1. B$_{2}$Nb [P6/mmm], diffusion of interstitial Au: RPBE on r2SCAN geometries (remark: not checked against measurements) E$_{int}$ − E$_{min}$, with E$_{int}$ for the true interstitial and E$_{min}$ for the lowest-energy form, on a host site 4.44 eV